Relaxed structures from a DFT study of these cases:
- N on Si's site with added H near the interface of nitrided SiO2 on Si(001)
- N on Si's site near the interface of nitrided SiO2 on Si(001)

They can include metastable forms and reference structures, such as a clean host or a free molecule. Learned potentials proposed many of the starting structures, and made any amorphous part.

A periodic cell (H6N10O79Si168), relaxed in HSE06:
263
Lattice="12.1738 0 0 0 12.1738 0 0.1774 0.0424 29.7856" pbc="T T T"
O 0.716 5.78 0.177
O 4.868 9.873 0.195
Si 1.607 0.325 0.39
O 7.207 2.621 0.365
Si 10.696 11.758 0.357
Si 8.757 3.079 0.599
Si 3.998 5.412 0.594
Si 10.745 7.923 0.632
Si 6.36 10.393 0.645
Si 5.772 1.938 0.697
O 1.273 3.431 0.688
Si 3.419 9.31 0.738
Si 8.472 7.029 0.769
Si 0.055 6.384 1.59
Si 9.785 1.286 1.767
Si 1.399 2.229 1.788
Si 10.931 9.916 1.843
Si 4.83 3.688 1.925
Si 8.602 5.005 1.927
Si 3.742 7.332 1.904
Si 6.093 0.06 2.04
Si 7.325 8.673 1.957
Si 2.411 10.965 1.983
Si 11.632 1.872 3.135
Si 10.549 5.51 3.134
Si 1.825 6.819 3.145
Si 6.707 4.365 3.205
Si 8.021 0.642 3.251
Si 3.067 2.991 3.291
Si 5.516 7.964 3.301
Si 9.155 9.325 3.28
Si 0.588 10.343 3.273
Si 4.221 11.671 3.333
Si 7.341 2.516 4.526
Si 11.042 3.698 4.527
Si 2.429 4.941 4.477
Si 9.865 7.402 4.515
Si 0.026 0.059 4.567
Si 6.128 6.136 4.624
Si 1.241 8.559 4.627
Si 4.843 9.807 4.644
Si 3.682 1.262 4.736
Si 8.577 11.057 4.705
Si 9.162 3.149 5.853
Si 0.656 4.366 5.881
Si 4.254 5.512 5.905
Si 8.01 6.762 5.883
Si 1.811 0.652 6.01
Si 5.57 1.878 5.975
Si 11.618 8.032 6.01
Si 3.016 9.199 6.034
Si 6.71 10.405 5.965
Si 10.43 11.659 6.01
Si 9.745 1.356 7.229
Si 1.254 2.572 7.24
Si 6.153 0.04 7.336
Si 4.893 3.697 7.3
Si 8.575 4.946 7.265
Si 12.214 6.156 7.287
Si 3.682 7.324 7.303
Si 7.366 8.559 7.271
Si 11.066 9.879 7.442
Si 2.378 11.026 7.45
Si 11.527 2.132 8.498
Si 8.013 0.645 8.647
Si 6.74 4.311 8.628
Si 10.374 5.604 8.63
Si 5.544 7.911 8.631
Si 9.179 9.181 8.642
Si 3.063 3.046 8.658
Si 1.875 6.69 8.662
Si 4.318 11.57 8.657
Si 0.639 10.455 9.034
H 11.903 0.993 9.352
Si 3.529 1.142 9.988
Si 7.312 2.446 9.963
Si 10.963 3.815 9.977
Si 2.494 4.874 10.035
Si 6.152 6.111 10.027
Si 9.791 7.381 10.029
Si 4.97 9.735 10.002
Si 8.759 11.021 10
Si 1.307 8.463 10.085
N 0.276 11.552 10.437
Si 10.815 11.477 11.235
Si 1.632 0.285 11.258
Si 5.441 1.782 11.276
Si 9.183 3.053 11.294
Si 6.853 10.345 11.312
Si 0.655 4.225 11.357
Si 4.331 5.494 11.402
Si 7.992 6.693 11.39
Si 11.636 7.863 11.427
Si 3.158 9.065 11.414
Si 9.985 1.178 12.48
Si 1.244 2.279 12.577
Si 6.116 12.144 12.605
Si 4.981 3.615 12.656
Si 8.6 4.829 12.729
Si 7.371 8.525 12.734
Si 12.228 6.016 12.765
Si 3.741 7.293 12.84
Si 11.051 9.708 12.774
Si 2.454 10.85 12.765
Si 8.07 0.584 13.729
Si 3.147 2.944 13.911
Si 11.657 1.771 14.025
Si 4.31 11.504 14.016
Si 6.783 4.194 14.076
Si 10.421 5.367 14.128
Si 1.84 6.675 14.141
Si 9.19 9.137 14.084
Si 5.6 7.928 14.187
Si 0.651 10.277 14.213
Si 7.493 2.284 15.249
Si 3.773 1.177 15.332
Si 2.53 4.748 15.307
Si 8.566 11.095 15.259
Si 9.802 7.249 15.372
Si 11.064 3.517 15.476
Si 6.19 5.987 15.476
Si 4.981 9.826 15.535
Si 12.215 12.174 15.502
Si 1.199 8.453 15.611
Si 5.811 1.24 16.512
Si 9.39 2.358 16.643
Si 6.651 11.179 16.638
Si 1.893 0.866 16.712
Si 0.904 3.809 16.686
Si 4.183 5.75 16.682
Si 7.938 6.931 16.715
Si 10.144 12.136 16.664
Si 3.208 8.83 16.797
Si 11.385 8.042 16.88
H 10.815 9.419 16.912
O 3.723 7.29 16.979
O 7.234 8.435 17
O 1.418 2.349 17.255
H 5.684 1.85 17.862
O 0.749 4.835 17.941
O 2.358 12.093 17.969
O 9.023 3.168 18.067
O 4.227 5.111 18.186
N 9.989 11.313 18.216
N 7.219 10.773 18.301
N 3.029 9.436 18.437
O 0.439 10.432 18.381
Si 7.055 9.074 18.495
Si 1.981 10.752 18.803
Si 8.424 6.658 19.009
O 5.589 8.734 19.043
Si 8.497 11.639 19.057
Si 11.199 7.441 19.23
Si 11.216 10.547 19.194
O 8.215 1.064 19.258
O 8.15 8.253 19.384
Si 8.395 2.667 19.478
Si 0.852 5.19 19.512
O 7.171 5.81 19.556
Si 4.09 8.704 19.611
Si 3.824 5.548 19.701
N 9.963 6.182 19.66
O 0.439 6.757 19.689
O 6.924 3.257 19.867
O 3.75 7.15 19.916
N 10.978 8.992 20.046
O 2.352 4.956 20.057
O 11.892 4.318 20.268
O 2.002 11.015 20.395
O 11.352 11.678 20.369
Si 6.559 4.694 20.538
O 4.959 4.877 20.644
O 8.776 11.126 20.574
Si 10.378 4.773 20.684
N 9.398 3.281 20.771
O 4.038 9.57 20.985
Si 10.093 11.66 21.39
Si 2.924 10.552 21.64
Si 10.735 9.009 21.782
O 7.316 4.954 21.95
O 9.826 0.885 22.048
O 10.499 5.311 22.227
Si 9.311 2.383 22.289
O 9.426 8.192 22.253
O 3.485 11.912 22.304
O 10.479 10.493 22.407
O 12.032 8.48 22.595
O 2.15 9.708 22.765
O 7.855 2.215 23.023
O 5.832 0.515 23.075
O 10.383 2.987 23.32
Si 7.03 5.641 23.385
Si 10.977 4.468 23.531
O 5.43 5.561 23.462
O 7.441 7.2 23.528
Si 4.302 0.307 23.564
O 0.408 4.435 23.641
Si 0.927 9.129 23.625
Si 8.737 8.164 23.728
Si 6.976 1.226 23.978
O 2.88 5.271 24.015
O 3.833 1.751 24.166
O 8.376 9.639 24.327
O 7.89 0.061 24.576
O 7.754 4.779 24.551
Si 4.362 5.446 24.635
O 1.384 7.945 24.621
O 0.355 10.312 24.553
Si 1.564 4.664 24.734
H 9.658 7.531 24.666
O 4.17 11.391 24.753
O 10.332 5.022 24.899
O 10.262 11.447 25.087
O 6.171 1.963 25.216
Si 8.71 10.993 25.17
Si 4.615 2.462 25.43
O 4.653 4.083 25.459
O 4.52 6.789 25.52
O 1.891 3.328 25.571
Si 8.942 4.647 25.65
Si 11.64 10.929 25.739
O 1.094 5.678 25.875
O 5.346 9.396 25.93
Si 0.868 7.246 25.984
Si 4.35 10.665 26.167
O 9.029 3.162 26.288
O 11.472 7.421 26.273
Si 5.242 7.867 26.49
O 0.309 12.065 26.509
O 2.968 10.02 26.73
O 8.353 10.793 26.733
N 3.779 2.076 26.913
O 8.687 5.67 26.853
O 6.712 7.368 26.851
O 11.245 9.872 26.886
Si 2.289 2.954 27.097
O 1.662 7.816 27.255
O 9.19 8.207 27.263
Si 10.786 8.412 27.341
O 4.827 11.77 27.268
O 10.792 1.538 27.508
Si 8.13 7.019 27.513
Si 9.382 2.297 27.62
O 1.154 2.024 27.725
Si 2.845 8.76 27.75
Si 12.227 0.867 27.777
H 7.263 1.367 27.83
O 4.258 7.955 27.775
N 8.228 1.073 27.89
Si 4.206 0.878 28.068
O 2.318 4.249 28.095
Si 8.443 11.574 28.15
O 11.299 8.138 28.832
O 9.516 3.339 28.872
O 9.87 11.362 28.915
O 2.946 0.467 29.003
O 5.347 1.5 29.034
O 7.947 6.808 29.089
O 7.314 10.877 29.074
H 5.082 5.654 29.221
O 2.562 9.219 29.257
N 0.206 0.144 29.366
Si 2.063 4.718 29.645

A periodic cell (H6N10O79Si168, charge +2), relaxed in HSE06:
263
Lattice="12.1738 0 0 0 12.1738 0 0.1774 0.0424 29.7856" pbc="T T T"
O 0.738 5.78 0.174
O 4.873 9.844 0.207
Si 10.701 11.747 0.338
Si 1.609 0.311 0.368
O 7.212 2.611 0.377
Si 8.762 3.067 0.582
Si 4.015 5.398 0.589
Si 10.752 7.906 0.616
Si 6.364 10.379 0.632
Si 5.776 1.924 0.685
O 1.279 3.437 0.698
Si 3.416 9.289 0.729
Si 8.479 7.011 0.755
Si 0.068 6.374 1.578
Si 9.791 1.275 1.753
Si 1.41 2.217 1.77
Si 10.933 9.902 1.827
Si 4.846 3.673 1.925
Si 8.611 4.987 1.92
Si 3.745 7.309 1.907
Si 7.335 8.659 1.941
Si 6.095 0.047 2.031
Si 2.414 10.954 1.968
Si 11.638 1.858 3.115
Si 10.557 5.494 3.118
Si 1.824 6.795 3.148
Si 8.028 0.626 3.232
Si 6.726 4.35 3.209
Si 3.076 2.975 3.278
Si 5.529 7.949 3.284
Si 9.162 9.308 3.265
Si 0.594 10.32 3.25
Si 4.224 11.653 3.319
Si 0.032 0.043 4.535
Si 7.351 2.483 4.529
Si 11.05 3.677 4.514
Si 2.443 4.911 4.483
Si 9.863 7.378 4.497
Si 6.135 6.123 4.616
Si 1.247 8.543 4.616
Si 4.859 9.792 4.624
Si 3.695 1.251 4.719
Si 8.572 11.04 4.686
Si 9.183 3.152 5.855
Si 0.638 4.358 5.885
Si 4.26 5.508 5.901
Si 8.013 6.751 5.873
Si 1.817 0.623 5.971
Si 5.571 1.869 5.972
Si 11.617 8.004 5.981
Si 3.033 9.179 6.005
Si 6.715 10.392 5.957
Si 10.444 11.627 5.97
Si 9.735 1.282 7.241
Si 1.305 2.526 7.25
Si 6.149 0.029 7.322
Si 4.904 3.698 7.288
Si 8.569 4.933 7.266
Si 0.049 6.15 7.291
Si 3.689 7.323 7.296
Si 7.364 8.545 7.265
Si 11.041 9.842 7.404
Si 2.416 11.016 7.407
Si 11.447 2.377 8.311
Si 6.736 4.314 8.632
Si 10.38 5.578 8.61
Si 5.543 7.911 8.63
Si 9.178 9.148 8.637
Si 7.983 0.635 8.665
Si 3.085 3.084 8.674
Si 1.873 6.727 8.659
Si 4.321 11.572 8.657
Si 0.65 10.421 8.918
H 12.108 0.424 9.641
Si 3.575 1.173 9.976
Si 7.308 2.454 9.966
Si 10.975 3.789 10.049
Si 2.502 4.917 10.039
Si 6.151 6.118 10.03
Si 9.792 7.353 10.044
Si 4.959 9.735 9.999
Si 8.708 10.989 9.99
Si 1.296 8.495 10.108
N 0.191 11.808 10.245
Si 1.71 0.391 11.294
Si 5.455 1.804 11.296
Si 9.15 3.06 11.319
Si 6.821 10.343 11.327
Si 10.692 11.512 11.266
Si 0.689 4.258 11.379
Si 4.336 5.516 11.415
Si 7.981 6.699 11.402
Si 11.628 7.87 11.431
Si 3.157 9.078 11.418
Si 9.952 1.215 12.531
Si 1.25 2.332 12.629
Si 6.103 12.154 12.613
Si 4.982 3.638 12.669
Si 8.594 4.849 12.749
Si 7.363 8.534 12.742
Si 12.227 6.038 12.785
Si 11.065 9.726 12.766
Si 2.425 10.857 12.758
Si 3.738 7.311 12.853
Si 8.038 0.599 13.762
Si 3.163 2.972 13.945
Si 11.653 1.787 14.049
Si 4.287 11.53 14.014
Si 6.778 4.212 14.096
Si 10.417 5.385 14.141
Si 9.186 9.167 14.075
Si 1.841 6.693 14.155
Si 5.596 7.945 14.201
Si 0.641 10.298 14.228
Si 7.478 2.305 15.276
Si 2.529 4.77 15.325
Si 8.56 11.109 15.273
Si 3.767 1.191 15.35
Si 9.805 7.279 15.369
Si 11.057 3.536 15.493
Si 6.19 6.009 15.49
Si 4.965 9.847 15.536
Si 12.206 12.19 15.522
Si 1.19 8.469 15.62
Si 5.802 1.252 16.535
Si 1.887 0.879 16.73
Si 9.384 2.371 16.661
Si 0.901 3.828 16.701
Si 4.183 5.77 16.697
Si 7.942 6.957 16.721
Si 6.642 11.191 16.65
Si 10.135 12.149 16.682
Si 3.199 8.85 16.808
Si 11.38 8.061 16.891
H 10.812 9.439 16.894
O 3.717 7.31 16.96
O 7.233 8.459 16.994
O 1.411 2.364 17.257
H 5.659 1.863 17.882
O 0.751 4.86 17.941
O 2.352 12.102 17.975
O 9.019 3.184 18.072
O 4.218 5.128 18.191
N 9.978 11.317 18.217
N 7.207 10.785 18.303
N 3.017 9.447 18.439
O 0.427 10.448 18.377
Si 7.043 9.084 18.499
Si 1.968 10.761 18.815
Si 8.419 6.67 19.02
O 5.572 8.74 19.021
Si 8.486 11.651 19.067
O 8.207 1.077 19.243
Si 11.192 7.452 19.247
Si 11.208 10.557 19.204
O 8.137 8.264 19.386
Si 8.388 2.678 19.487
Si 0.847 5.203 19.521
O 7.163 5.811 19.534
Si 4.082 8.716 19.617
Si 3.816 5.56 19.714
N 9.958 6.194 19.661
O 0.434 6.771 19.69
O 6.915 3.266 19.863
O 3.737 7.163 19.913
N 10.969 9.003 20.048
O 2.346 4.963 20.061
O 11.882 4.324 20.255
O 1.989 11.019 20.403
O 11.341 11.691 20.369
Si 6.555 4.705 20.536
O 4.957 4.892 20.645
O 8.768 11.137 20.577
Si 10.373 4.778 20.688
N 9.392 3.289 20.774
O 4.039 9.589 20.98
Si 10.086 11.67 21.399
Si 2.92 10.561 21.647
Si 10.728 9.015 21.791
O 7.322 4.974 21.937
O 9.815 0.895 22.05
O 10.504 5.318 22.226
Si 9.302 2.392 22.296
O 9.42 8.195 22.252
O 3.48 11.92 22.306
O 10.475 10.501 22.41
O 12.03 8.483 22.59
O 2.152 9.704 22.763
O 7.844 2.225 23.021
O 5.832 0.511 23.08
O 10.376 2.997 23.323
Si 7.029 5.645 23.381
Si 10.982 4.473 23.53
O 5.431 5.542 23.459
O 7.428 7.206 23.526
Si 4.3 0.311 23.565
O 0.413 4.431 23.634
Si 0.93 9.12 23.622
Si 8.725 8.167 23.726
Si 6.976 1.228 23.979
O 2.882 5.263 24.018
O 3.836 1.757 24.165
O 8.367 9.645 24.319
O 7.764 4.783 24.54
O 7.902 0.074 24.576
Si 4.364 5.439 24.636
O 1.388 7.93 24.61
O 0.358 10.297 24.56
Si 1.564 4.656 24.731
H 9.642 7.535 24.668
O 4.16 11.395 24.755
O 10.342 5.031 24.9
O 10.265 11.438 25.09
O 6.174 1.961 25.224
Si 8.71 10.994 25.162
Si 4.619 2.462 25.428
O 4.653 4.081 25.471
O 4.529 6.784 25.516
O 1.884 3.318 25.571
Si 8.95 4.65 25.64
Si 11.643 10.921 25.738
O 1.089 5.668 25.875
O 5.344 9.392 25.924
Si 0.869 7.236 25.974
Si 4.35 10.66 26.161
O 9.036 3.164 26.278
O 11.473 7.425 26.262
Si 5.245 7.864 26.485
O 0.314 12.064 26.501
O 2.97 10.02 26.738
O 8.347 10.788 26.727
O 8.691 5.668 26.848
N 3.78 2.067 26.91
O 6.716 7.373 26.86
O 11.251 9.876 26.901
Si 2.292 2.945 27.089
O 1.662 7.807 27.247
O 9.197 8.205 27.286
Si 10.793 8.41 27.335
O 4.837 11.76 27.269
O 10.797 1.535 27.516
Si 8.134 7.014 27.507
Si 9.385 2.295 27.603
H 7.269 1.357 27.741
O 1.164 2.018 27.741
Si 2.846 8.749 27.739
Si 12.233 0.865 27.763
O 4.261 7.949 27.773
N 8.229 1.073 27.879
Si 4.209 0.867 28.055
O 2.329 4.24 28.093
Si 8.439 11.573 28.135
O 11.317 8.126 28.828
O 9.517 3.334 28.864
O 9.86 11.361 28.916
O 2.955 0.446 29.001
O 5.341 1.494 29.035
O 7.949 6.784 29.088
O 7.311 10.877 29.07
H 5.114 5.653 29.232
O 2.561 9.195 29.257
N 0.209 0.132 29.359
Si 2.076 4.709 29.633
